Simulation summary

When TaVN (space group Cm) is calculated with r²SCAN, the formation energy from the elements is -1.02 eV atom⁻¹.

We ran r2SCAN+D3(BJ) on a sheet of PdNb2S3Se3 (space group Cm) (1 layer) and found that its formation energy from the elements is -0.83 eV atom⁻¹.

When Ba₃YHf₂O₉ (space group P3̄m1) is calculated with AM05 (remark: doubtful: it includes the strain energy of another functional's geometry), the formation energy from the elements is -3.13 eV atom⁻¹.

When W₅Ta₃Mo (space group Imm2) is calculated with r²SCAN, the formation energy from the elements is -0.09 eV atom⁻¹.

We ran HSE on La2ZnTiO6 (space group P21/c) and found that its formation energy from the elements is -3.12 eV atom⁻¹.

When CuPt₂NiAl₄ (space group Pmmm) is calculated with r²SCAN, the formation energy from the elements is -0.73 eV atom⁻¹.

When ordered PbS₀.₅Se₀.₅ (space group Fmmm) is calculated with BEEF-vdW (remark: doubtful: it includes the strain energy of another functional's geometry), the formation energy from the elements is -0.61 eV atom⁻¹.

When mu-Ta₇Ni₆ is calculated with GGA-PBEsol, the formation energy from the elements is -0.29 eV atom⁻¹.

We ran N12 on NbWMo (space group I4mm) (remark: doubtful: it includes the strain energy of another functional's geometry) and found that its formation energy from the elements is -0.09 eV atom⁻¹.

When Sc5Sb4S (space group I4/mmm) is calculated with r2SCAN+SOC (remark: doubtful: it includes the strain energy of another functional's geometry), the formation energy from the elements is -1.29 eV atom⁻¹.

When Ti₂VSe₆ (space group C2/m) is calculated with optB88-vdW (remark: doubtful: it includes the strain energy of another functional's geometry), the formation energy from the elements is -1.04 eV atom⁻¹.

We ran WC on Ti10Ga6N (space group P-31m) (remark: doubtful: it includes the strain energy of another functional's geometry) and found that its formation energy from the elements is -0.67 eV atom⁻¹.

We ran MACE-MPA-0 (machine-learned potential) on La₅Ga₂ (space group Ibam) and found that its formation energy from the elements is -0.34 eV atom⁻¹.

We ran HSE on Hg₃Zn₃Se₃STe₂ (space group Cm) and found that its formation energy from the elements is -0.49 eV atom⁻¹.

When Ti₂RuPtBi₂ (space group I4̄2d) is calculated with GGA-PBEsol, the formation energy from the elements is -0.41 eV atom⁻¹.

When ScZr2Fe (space group Pnma) is calculated with SCAN+rVV10 (remark: doubtful: it includes the strain energy of another functional's geometry), the formation energy from the elements is -0.04 eV atom⁻¹.